Calculated properties

According to r2SCAN ΔSCF on HSE06 geometries, an In atom (bonded to 5 O at 2.06 to 2.16 Å; 2.6 Å from the defect's centre; 3.2 Å into the amorphous In3GaZn2O8 from the interface) at N on O's site with added H (charge +2; 1.6 Å into the amorphous In3GaZn2O8 from the interface) in a stack of bilayer of a-HfO$_2$ on top of a-In$_3$GaZn$_2$O$_8$ (remark: atoms' shifts narrowly missed their lab check; one small model of the interface; includes a wider rearrangement of the stack; a lower structure may be missing) has a core-level In 3d binding-energy shift (relative to the mean line inside the amorphous In3GaZn2O8 without the defect) of 0.30 eV.
According to rev-vdW-DF2, the (101) surface of nickel silicide (Ni$_2$Si) (Pnma, No. 62) (outer planes as cut: Ni/Si/Si/Ni at depths of 0.0/0.3/1.1/1.3 Å, axes: 5.0 × 3.7 × 7.0 Å) (remark: not checked against measurements) has a surface energy (at mid-range chemical potentials) of 2.26 J/m2, a surface energy (Si-poor limit) of 2.37 J/m2 and a surface energy (Si-rich limit) of 2.16 J/m2.